Q: What does r2SCAN+SOC give for CuPdLa2 (space group Fm-3m)?
A: The formation energy per atom is -0.4 eV per atom.

Task: estimate the hybrid DFT (HSE06) result for Ir2CuNi (space group I-4m2).
Answer: formation energy per atom 0.1 eV per atom

Task: estimate the DFT (r2SCAN) result for Al4NAs2P (space group R3m).
Answer: formation energy per atom -0.6 eV per atom

Q: What does hybrid DFT (HSE06) give for Al3GaBAs5 (space group R3m)?
A: The formation energy per atom is -0.4 eV per atom.

Q: What does r2SCAN+D3(BJ)+SOC give for AlMoSb (space group I4mm)?
A: The formation energy per atom is -0.2 eV per atom.

Task: estimate the RPA@r2SCAN result for SrZnB2O5 (space group C2).
Answer: formation energy per atom -2.7 eV per atom

Task: estimate the r2SCAN+SOC result for V4C3 (space group Cmmm).
Answer: formation energy per atom -0.6 eV per atom

Task: estimate the BEEF-vdW result for Ta2W3IrAl2 (space group P4mm).
Answer: formation energy per atom -0.1 eV per atom

Task: estimate the rVV10 result for SnCu3Rh6Si2 (space group Immm) (remark: doubtful: it includes the strain energy of another functional's geometry).
Answer: formation energy per atom -0.4 eV per atom

Q: What does DFT (r2SCAN) give for Rb2InBiI6 (space group R-3)?
A: The formation energy per atom is -1.2 eV per atom.

Q: What does DFT (PBEsol) give for Ga3LiAs2Te2 (space group P-4m2)?
A: The formation energy per atom is -0.4 eV per atom.

Q: What does SevenNet-0 (machine-learned potential) give for AlGaMgSe2Te2 (space group P1)?
A: The formation energy per atom is -0.7 eV per atom.

Q: What does DFT (PBEsol) give for SnSrAu2Cl6 (space group R-3)?
A: The formation energy per atom is -1.0 eV per atom.

Q: What does DFT (PBEsol) give for NbZnLaSrO6 (space group P1)?
A: The formation energy per atom is -2.8 eV per atom.

Q: What does rVV10 give for C5N4 (space group R3c)?
A: The formation energy per atom is 0.6 eV per atom.

Task: estimate the rMS-RPBEl result for MnTlF6 (space group R-3) (remark: doubtful: it includes the strain energy of another functional's geometry).
Answer: formation energy per atom -1.9 eV per atom